Compound, Space group, Case, Functional, Remark, Result, experiment
double perovskite Cs2KTbCl6, -, -, r²SCAN50, -, highest spin moment of any atom 6.001 μB, -
LiNbO3-type lithium metatantalate, -, [1-100] axis strained uniaxially by +1%, r²SCAN, doubtful, conduction-band effective mass 1.03 m_e, -
HfTiS2Se2, P-3m1, -, MN15-L, -, electronic density of states near the Fermi level (within about 0.2 eV) 0.174 states/eV per atom, -
zinc-blende aluminium arsenide, -, "biaxial ε∥ = -3%, (001) plane", GGA-PBEsol, -, softest optical mode frequency at q = 0 (negative if unstable) 362.2 1/cm; average electronic part of the relative permittivity 9.470; n∞ (orientational average) 3.077; signed birefringence (nε − nω) 0.057, "unstrained AlAs (F-43m): refractive index = 3.2 (300 K); unstrained AlAs (zincblende, F-43m): electronic permittivity = 8.16"
C3H5AuClN, P21/m, at 8 GPa, r²SCAN+D3(BJ), -, average volume per atom 9.1 Å^3/atom, -
Zr8Zn2GaPd, P422, -, GGA-PBEsol, -, electronic density of states near the Fermi level (within about 0.4 eV) 1.189 states/eV per atom, -
PdCo3SiGe3, Cm, "biaxial ε∥ = -0.8%, (100) plane", MACE-MPA-0 (machine-learned potential), -, average volume per atom 13.7 Å^3/atom, -
AgFeRh4Al2, P4/mmm, -, GGA-PBEsol, -, vt (polycrystal) 2.855 km s⁻¹; Debye temperature ΘD from the average sound velocity 398.8 K, -
Co2CuPtIr2Si6, Pm, -, r²SCAN, -, mean distance d_avg of the 8 nearest atoms from the Ir site 2.527 Å, -
Cu6GaSb, Pmm2, -, GGA-PBEsol, -, E_form -0.02 eV/atom, -
Sb3Te4, P63/m, -, HSEsol, -, average volume per atom 32.1 Å^3/atom, -
B19 TiAu, Pmma, -, r²SCAN, -, magnetization M 0.55 Bohr magnetons per atom, -
Lu2NbVO8, C2, -, HSE06+BSE, -, reflectivity at 589 nm 15.87 %; RI at 589 nm 2.324, -
BaHfAs2, P63/mmc, -, r²SCAN, -, E_form -1.29 eV/atom, -
Al6GaP4As3, R3m, "biaxial ε∥ = -1.6%, (0001) plane", r²SCAN, -, reciprocal of the direction-averaged inverse hole effective mass 0.317 m_e; E_strained − E_unstrained 6.827 meV per atom; mean in-plane stress σ∥ (positive = tensile) -3.231 GPa, -
Cu2MgGeTe4, I-4, -, r²SCAN, -, E_form -0.33 eV/atom, -
CTe2, P42/mnm, -, rev-vdW-DF2, -, reciprocal of the direction-averaged inverse hole effective mass 0.456 m_e, -
TaAu, Cmme, -, OFR2, -, average volume per atom 17.3 Å^3/atom, -
Ca7As3O2, I4/mmm, -, MACE-MPA-0 (machine-learned potential), without LO-TO splitting, top zone-centre optical mode 369 1/cm, -
YZn2AlGa, P2221, -, r²SCAN, -, E_form -0.47 eV/atom, -
Sn3SeTe2, P-3m1, -, rev-vdW-DF2, -, average volume per atom 30.6 Å^3/atom, -
ReFe2Al, F-43m, on the lattice of MnFe2Al, GGA-PBEsol, -, bulk elastic modulus 271 GPa, -
TiMnSe8, P422, -, LDA, doubtful: it includes the strain energy of another functional's geometry, E_form -0.38 eV/atom, -
CoAl4Ni2Cu, P4mm, -, PET-OMat-S (machine-learned potential), -, E_form -0.54 eV/atom, -
Ni2VPO7, Cm, spins 120° spiral, PBEsol+U, -, highest spin moment of any atom 1.666 μB; magnetic energy difference E − E(FM start) 0.539 meV per Ni atom, -
Ti3Pb, I4/mmm, -, GGA-PBEsol, -, average volume per atom 18.0 Å^3/atom, -
xenon (Xe), Im-3m, at a pressure of 2 GPa, HSE06+D3, -, conduction-band effective mass 0.34 m_e, -
CrPSiO, Pmc21, parallel spins, optPBE-vdW, -, magnetization M 1.13 Bohr magnetons per atom, -
TiNbMo2O6, R3, at a pressure of 2.5 GPa, r²SCAN, -, average volume per atom 11.0 Å^3/atom, -
Cd7Se3Te4, R3m, -, r²SCAN, -, theoretical bandgap energy 0.60 eV, -
Ti2RuNiBi2, I-42d, "biaxial ε∥ = -0.8%, (001) plane", r²SCAN+SOC, -, average volume per atom 19.1 Å^3/atom, -
In2Ga3As4Sb, R3m, -, PET-OMat-S (machine-learned potential), -, E_form -0.23 eV/atom, -